Relaxed structures from a DFT study of CH3 adsorbed on Ru(0001) precovered with 5.9 O per nm²

They can include metastable forms and reference structures, such as a clean host or a free molecule. Learned potentials proposed many of the starting structures, and made any amorphous part.

A slab (CH3O6Ru64), relaxed in rev-vdW-DF2 with the first 32 atoms held:
74
Lattice="10.8425 0 0 -5.4212 9.3898 0 0 0 22.5" pbc="T T F"
Ru 0 1.565 6
Ru 2.711 1.565 6
Ru 5.421 1.565 6
Ru 8.132 1.565 6
Ru -1.355 3.912 6
Ru 1.355 3.912 6
Ru 4.066 3.912 6
Ru 6.777 3.912 6
Ru -2.711 6.26 6
Ru 0 6.26 6
Ru 2.711 6.26 6
Ru 5.421 6.26 6
Ru -4.066 8.607 6
Ru -1.355 8.607 6
Ru 1.355 8.607 6
Ru 4.066 8.607 6
Ru 1.355 0.783 8.138
Ru 4.066 0.783 8.138
Ru 6.777 0.783 8.138
Ru 9.487 0.783 8.138
Ru 0 3.13 8.138
Ru 2.711 3.13 8.138
Ru 5.421 3.13 8.138
Ru 8.132 3.13 8.138
Ru -1.355 5.477 8.138
Ru 1.355 5.477 8.138
Ru 4.066 5.477 8.138
Ru 6.777 5.477 8.138
Ru -2.711 7.825 8.138
Ru 0 7.825 8.138
Ru 2.711 7.825 8.138
Ru 5.421 7.825 8.138
Ru 0 1.559 10.247
Ru 5.432 1.552 10.249
Ru -2.699 6.247 10.25
Ru 2.717 1.548 10.288
Ru 8.134 1.55 10.261
Ru -1.346 3.931 10.304
Ru 1.347 3.936 10.285
Ru 4.076 3.925 10.28
Ru 6.763 3.92 10.294
Ru 0.003 6.242 10.256
Ru 5.426 6.247 10.281
Ru 2.707 6.253 10.253
Ru -4.058 8.621 10.276
Ru -1.37 8.62 10.296
Ru 1.366 8.625 10.306
Ru 4.062 8.625 10.284
Ru 2.7 3.155 12.302
Ru 5.415 7.849 12.35
Ru 3.984 0.735 12.388
Ru 6.794 0.733 12.443
Ru 1.447 0.754 12.38
Ru 9.442 0.758 12.427
Ru 0.028 3.185 12.363
Ru 5.387 3.224 12.384
Ru 8.135 3.178 12.377
Ru -1.332 5.424 12.441
Ru 1.316 5.436 12.439
Ru 4.15 5.439 12.382
Ru 6.697 5.425 12.383
Ru -2.735 7.916 12.383
Ru 0.004 7.873 12.373
Ru 2.735 7.877 12.369
O -2.796 6.286 13.548
O 0.093 1.594 13.552
O 5.322 1.604 13.557
O 2.792 6.269 13.554
O -0.005 6.364 13.648
O 8.121 1.67 13.654
C 5.412 7.886 14.486
H 5.409 8.924 14.848
H 4.514 7.37 14.852
H 6.309 7.368 14.852

A slab (CH3O6Ru64), relaxed in rev-vdW-DF2 with the first 32 atoms held:
74
Lattice="10.8425 0 0 -5.4212 9.3898 0 0 0 22.5" pbc="T T F"
Ru 0 1.565 6
Ru 2.711 1.565 6
Ru 5.421 1.565 6
Ru 8.132 1.565 6
Ru -1.355 3.912 6
Ru 1.355 3.912 6
Ru 4.066 3.912 6
Ru 6.777 3.912 6
Ru -2.711 6.26 6
Ru 0 6.26 6
Ru 2.711 6.26 6
Ru 5.421 6.26 6
Ru -4.066 8.607 6
Ru -1.355 8.607 6
Ru 1.355 8.607 6
Ru 4.066 8.607 6
Ru 1.355 0.783 8.138
Ru 4.066 0.783 8.138
Ru 6.777 0.783 8.138
Ru 9.487 0.783 8.138
Ru 0 3.13 8.138
Ru 2.711 3.13 8.138
Ru 5.421 3.13 8.138
Ru 8.132 3.13 8.138
Ru -1.355 5.477 8.138
Ru 1.355 5.477 8.138
Ru 4.066 5.477 8.138
Ru 6.777 5.477 8.138
Ru -2.711 7.825 8.138
Ru 0 7.825 8.138
Ru 2.711 7.825 8.138
Ru 5.421 7.825 8.138
Ru 4.073 3.905 10.247
Ru 6.78 3.904 10.249
Ru 0.001 1.561 10.267
Ru 2.703 1.579 10.284
Ru 5.418 1.59 10.299
Ru 8.14 1.579 10.285
Ru -1.357 3.896 10.275
Ru 1.368 3.894 10.272
Ru -2.72 6.277 10.288
Ru -0.002 6.285 10.269
Ru 2.717 6.281 10.289
Ru 5.422 6.273 10.314
Ru -4.056 8.594 10.264
Ru -1.356 8.59 10.258
Ru 1.364 8.591 10.256
Ru 4.066 8.593 10.262
Ru -1.309 5.471 12.327
Ru 1.305 5.47 12.322
Ru 4.067 0.828 12.362
Ru 6.771 0.825 12.357
Ru 1.366 0.885 12.387
Ru 9.476 0.878 12.383
Ru 2.677 3.081 12.379
Ru 5.421 3.087 12.435
Ru 8.175 3.079 12.381
Ru 0.004 3.152 12.366
Ru 4.036 5.526 12.377
Ru 6.806 5.527 12.379
Ru -2.714 7.791 12.435
Ru 0.004 7.815 12.414
Ru 2.722 7.794 12.434
Ru 5.425 7.782 12.447
O 3.984 3.957 13.599
O 6.866 3.955 13.595
O -4.066 8.697 13.607
O -1.352 8.666 13.613
O 1.363 8.667 13.613
O 4.081 8.691 13.609
C 0.002 4.693 14.061
H 0.001 3.684 14.544
H -0.897 5.231 14.468
H 0.897 5.231 14.474

A slab (CH3O6Ru64), relaxed in rev-vdW-DF2 with the first 32 atoms held:
74
Lattice="10.8425 0 0 -5.4212 9.3898 0 0 0 22.5" pbc="T T F"
Ru 0 1.565 6
Ru 2.711 1.565 6
Ru 5.421 1.565 6
Ru 8.132 1.565 6
Ru -1.355 3.912 6
Ru 1.355 3.912 6
Ru 4.066 3.912 6
Ru 6.777 3.912 6
Ru -2.711 6.26 6
Ru 0 6.26 6
Ru 2.711 6.26 6
Ru 5.421 6.26 6
Ru -4.066 8.607 6
Ru -1.355 8.607 6
Ru 1.355 8.607 6
Ru 4.066 8.607 6
Ru 1.355 0.783 8.138
Ru 4.066 0.783 8.138
Ru 6.777 0.783 8.138
Ru 9.487 0.783 8.138
Ru 0 3.13 8.138
Ru 2.711 3.13 8.138
Ru 5.421 3.13 8.138
Ru 8.132 3.13 8.138
Ru -1.355 5.477 8.138
Ru 1.355 5.477 8.138
Ru 4.066 5.477 8.138
Ru 6.777 5.477 8.138
Ru -2.711 7.825 8.138
Ru 0 7.825 8.138
Ru 2.711 7.825 8.138
Ru 5.421 7.825 8.138
Ru 2.725 1.554 10.247
Ru 8.133 1.553 10.25
Ru -2.715 6.26 10.243
Ru 0.006 1.538 10.29
Ru 5.424 1.549 10.258
Ru -1.364 3.948 10.277
Ru 1.366 3.919 10.258
Ru 4.061 3.933 10.304
Ru 6.785 3.939 10.301
Ru -0.013 6.244 10.288
Ru 2.724 6.247 10.253
Ru 5.416 6.237 10.259
Ru -4.059 8.62 10.294
Ru -1.363 8.628 10.285
Ru 1.361 8.632 10.287
Ru 4.059 8.625 10.294
Ru 8.137 3.149 12.343
Ru 0 3.183 12.318
Ru 1.352 5.468 12.335
Ru -0.003 7.856 12.307
Ru 1.286 0.732 12.397
Ru 4.074 0.732 12.443
Ru 6.777 0.734 12.438
Ru 9.573 0.733 12.398
Ru 2.695 3.159 12.356
Ru 5.422 3.181 12.374
Ru 6.782 5.427 12.446
Ru -2.671 7.853 12.364
Ru 2.675 7.866 12.364
Ru 5.423 7.908 12.394
Ru -1.259 5.414 12.46
Ru 4.083 5.424 12.454
O 2.622 1.585 13.584
O 5.428 1.65 13.628
O 8.235 1.583 13.583
O -2.644 6.318 13.597
O 2.636 6.301 13.601
O 5.434 6.357 13.625
H -0.089 3.331 14.296
C -0.584 4.368 14.256
H -1.52 4.225 14.818
H 0.106 5.012 14.82

A slab (CH3O6Ru64), relaxed in rev-vdW-DF2 with the first 32 atoms held:
74
Lattice="10.8425 0 0 -5.4212 9.3898 0 0 0 22.5" pbc="T T F"
Ru 0 1.565 6
Ru 2.711 1.565 6
Ru 5.421 1.565 6
Ru 8.132 1.565 6
Ru -1.355 3.912 6
Ru 1.355 3.912 6
Ru 4.066 3.912 6
Ru 6.777 3.912 6
Ru -2.711 6.26 6
Ru 0 6.26 6
Ru 2.711 6.26 6
Ru 5.421 6.26 6
Ru -4.066 8.607 6
Ru -1.355 8.607 6
Ru 1.355 8.607 6
Ru 4.066 8.607 6
Ru 1.355 0.783 8.138
Ru 4.066 0.783 8.138
Ru 6.777 0.783 8.138
Ru 9.487 0.783 8.138
Ru 0 3.13 8.138
Ru 2.711 3.13 8.138
Ru 5.421 3.13 8.138
Ru 8.132 3.13 8.138
Ru -1.355 5.477 8.138
Ru 1.355 5.477 8.138
Ru 4.066 5.477 8.138
Ru 6.777 5.477 8.138
Ru -2.711 7.825 8.138
Ru 0 7.825 8.138
Ru 2.711 7.825 8.138
Ru 5.421 7.825 8.138
Ru 1.359 3.903 10.247
Ru 5.43 6.251 10.227
Ru -1.348 8.597 10.247
Ru 1.349 8.603 10.242
Ru -0.001 1.597 10.262
Ru 2.724 1.583 10.288
Ru 5.417 1.558 10.299
Ru 8.126 1.584 10.296
Ru -1.353 3.894 10.252
Ru 4.058 3.902 10.298
Ru 6.8 3.909 10.263
Ru -2.734 6.264 10.298
Ru 0.006 6.277 10.308
Ru 2.711 6.267 10.273
Ru -4.063 8.581 10.284
Ru 4.077 8.586 10.285
Ru 1.313 0.774 12.311
Ru 9.527 0.779 12.326
Ru 6.807 0.821 12.374
Ru 4.033 0.874 12.401
Ru -0.022 3.134 12.409
Ru 2.802 3.106 12.399
Ru 5.357 3.063 12.391
Ru 8.145 3.097 12.428
Ru -1.369 5.518 12.369
Ru 1.395 5.512 12.359
Ru 4.037 5.528 12.358
Ru 6.768 5.538 12.432
Ru -2.703 7.803 12.369
Ru 0 7.778 12.45
Ru 2.685 7.818 12.352
Ru 5.426 7.922 12.427
O 1.452 3.932 13.578
O 6.694 3.853 13.596
O -1.353 4.002 13.648
O 5.339 6.307 13.627
O -1.429 8.668 13.609
O 1.422 8.657 13.626
C 10.836 0 14.088
H 0.899 0.635 14.355
H 9.939 0.646 14.359
H 5.41 8.579 14.835

A slab (CH3O6Ru64), relaxed in rev-vdW-DF2 with the first 32 atoms held:
74
Lattice="10.8425 0 0 -5.4212 9.3898 0 0 0 22.5" pbc="T T F"
Ru 0 1.565 6
Ru 2.711 1.565 6
Ru 5.421 1.565 6
Ru 8.132 1.565 6
Ru -1.355 3.912 6
Ru 1.355 3.912 6
Ru 4.066 3.912 6
Ru 6.777 3.912 6
Ru -2.711 6.26 6
Ru 0 6.26 6
Ru 2.711 6.26 6
Ru 5.421 6.26 6
Ru -4.066 8.607 6
Ru -1.355 8.607 6
Ru 1.355 8.607 6
Ru 4.066 8.607 6
Ru 1.355 0.783 8.138
Ru 4.066 0.783 8.138
Ru 6.777 0.783 8.138
Ru 9.487 0.783 8.138
Ru 0 3.13 8.138
Ru 2.711 3.13 8.138
Ru 5.421 3.13 8.138
Ru 8.132 3.13 8.138
Ru -1.355 5.477 8.138
Ru 1.355 5.477 8.138
Ru 4.066 5.477 8.138
Ru 6.777 5.477 8.138
Ru -2.711 7.825 8.138
Ru 0 7.825 8.138
Ru 2.711 7.825 8.138
Ru 5.421 7.825 8.138
Ru -2.703 6.258 10.237
Ru 2.716 6.259 10.238
Ru 0.005 1.548 10.256
Ru 2.716 1.547 10.258
Ru 5.426 1.548 10.261
Ru 8.133 1.548 10.259
Ru -1.352 3.93 10.29
Ru 1.353 3.93 10.29
Ru 4.068 3.927 10.294
Ru 6.775 3.925 10.293
Ru 0.003 6.239 10.292
Ru 5.423 6.248 10.29
Ru -4.055 8.617 10.284
Ru -1.371 8.623 10.292
Ru 1.37 8.62 10.292
Ru 4.053 8.617 10.285
Ru -0.001 7.856 12.31
Ru 1.389 0.744 12.419
Ru 4.046 0.735 12.441
Ru 6.802 0.733 12.437
Ru 9.46 0.746 12.421
Ru 0 3.226 12.382
Ru 2.71 3.157 12.368
Ru 5.421 3.226 12.386
Ru 8.133 3.158 12.368
Ru -1.272 5.43 12.394
Ru 1.278 5.435 12.391
Ru 4.143 5.425 12.39
Ru 6.707 5.43 12.386
Ru -2.706 7.864 12.369
Ru 2.703 7.862 12.369
Ru 5.421 7.852 12.361
O -2.7 6.237 13.536
O 2.707 6.236 13.537
O 0.007 1.623 13.566
O 2.716 1.625 13.64
O 5.428 1.629 13.579
O 8.137 1.625 13.638
C 5.423 7.834 14.498
H 4.541 7.284 14.857
H 6.336 7.339 14.858
H 5.39 8.866 14.877
